First-principles data

At the r²SCAN+D3(BJ) level, Br1 Te1 [P1̄, no. 2] (with the lattice vectors of TeI) shows a conduction-band effective mass of 0.37 mₑ.
According to DFT (PBEsol), O6 Se1 Y2 [I4̄2m, no. 121] has a conduction-band effective mass of 0.73 mₑ.
At the DFT (PBEsol) level, In1 P1 S3 Se1 [P1, no. 1] (remark: doubtful) shows a conduction-band effective mass of 0.30 mₑ.
According to r2SCAN meta-GGA, NaO2Cl [C2/c] has a conduction-band effective mass of 0.94 mₑ.
At the SCAN+rVV10 level, NaBaTiBiO6 [F-43m] (-0.5% biaxial strain in the (001) plane) (remark: doubtful) shows a conduction-band effective mass of 0.35 mₑ.
At the r²SCAN+rVV10 level, Br2 Cl4 K1 Ni1 Sb1 [C2, no. 5] (remark: doubtful) shows a conduction-band effective mass of 3.89 mₑ.
According to DFT (PBEsol), hexagonal La2O3 [P-3m1] (+4.5% shear strain between [1-100] and [0001]) (remark: doubtful) has a conduction-band effective mass of 1.36 mₑ.
At the r²SCAN+D3(BJ) level, C₂₂H₂₄S₂ [P1̄, no. 2] shows a conduction-band effective mass of 3.67 mₑ.
According to rVV10, C₇H₈O₂Te [P1̄, no. 2] (at p = 2 GPa) has a conduction-band effective mass of 1.71 mₑ.
At the DFT (PBEsol) level, Pb2GaO3Br [P4/nmm] (at 9 GPa) shows a conduction-band effective mass of 0.30 mₑ.
At the DFT (PBEsol) level, Ba3 S4 Sn1 [Pmm2, no. 25] shows a conduction-band effective mass of 0.50 mₑ.
At the r2SCAN meta-GGA level, Au3 Cs1 Rb2 Sb2 [R3̄m, no. 166] (remark: doubtful) shows a conduction-band effective mass of 0.34 mₑ.
At the vdW-DF-cx level, thortveitite-type In₂Si₂O₇ (at p = 3 GPa) shows a conduction-band effective mass of 0.35 mₑ.
At the r2SCAN meta-GGA level, Pb2SnZnS4 [Pm] (at 2 GPa) shows a conduction-band effective mass of 0.48 mₑ.
At the DFT (PBEsol) level, LaMoN3 [P21/m] (-2% biaxial strain in the (001) plane) shows a conduction-band effective mass of 0.71 mₑ.
According to HSE06 hybrid DFT, Ga2 S4 Zn1 [Fd3̄m, no. 227] has a conduction-band effective mass of 0.39 mₑ.
At the SCAN level, Ge1 H6 Sr1 [Fm3̄m, no. 225] shows a conduction-band effective mass of 0.38 mₑ.
According to LAK, Ca4Mg2As2BiSb [Cm] has a conduction-band effective mass of 0.33 mₑ.
At the DFT (PBEsol) level, Al1 O4 W1 [C2/m, no. 12] (biaxial ε∥ = +1.2%, (001) plane) (remark: doubtful) shows a conduction-band effective mass of 3.63 mₑ.
According to GFN1-xTB (tight binding), B1 N1 [Fmm2, no. 42] has a conduction-band effective mass of 0.95 mₑ.
According to r²SCAN+D3(BJ), Pt2 S3 Se3 Sn1 [P3m1, no. 156] (biaxial ε∥ = -1.6%, (0001) plane) has a conduction-band effective mass of 0.50 mₑ.
At the DFT (PBEsol) level, Ba3 Lu2 Se6 [I4/mmm, no. 139] shows a conduction-band effective mass of 0.81 mₑ.
At the DFT (PBEsol) level, Ga3 In2 N5 [Cm, no. 8] shows a conduction-band effective mass of 0.07 mₑ.
At the DFT-LDA level, S3 Zr1 [Cmcm, no. 63] (+1.5% strain along the [001] axis, no transverse cell relaxation) shows a conduction-band effective mass of 0.73 mₑ.
At the r2SCAN meta-GGA level, K1 Li1 O4 Zn3 [Cm, no. 8] (biaxial ε∥ = +1.5%, (001) plane) shows a conduction-band effective mass of 0.32 mₑ.
According to mTASK, Cd1 P2 Si1 [I4̄2d, no. 122] (ε_[110] = -0.8%, uniaxial) has a conduction-band effective mass of 0.34 mₑ.
At the DFT (PBEsol) level, Al1 Lu1 Se1 Te3 Zn1 [P1, no. 1] shows a conduction-band effective mass of 0.37 mₑ.
At the DFT (PBEsol) level, Ca3 S4 Sr1 [Cmmm, no. 65] (remark: doubtful) shows a conduction-band effective mass of 0.40 mₑ.
At the r2SCAN meta-GGA level, Ge1 Hg1 Li2 S2 Se2 [Fmm2, no. 42] (biaxial ε∥ = -1%, (001) plane) shows a conduction-band effective mass of 0.20 mₑ.
At the DFT-LDA level, Mg2SnSiAs4 [I-4] (+1% biaxial strain in the (100) plane) shows a conduction-band effective mass of 0.09 mₑ.
At the v2-sregTM level, CsCl-type SrS (at p = 1.5 GPa) shows a conduction-band effective mass of 0.36 mₑ.
At the r²SCAN+D3(BJ)-ATM level, Bi1 Ga1 Pt2 Zr2 [I4̄2d, no. 122] (biaxial ε∥ = +1%, (110) plane) shows a conduction-band effective mass of 0.83 mₑ.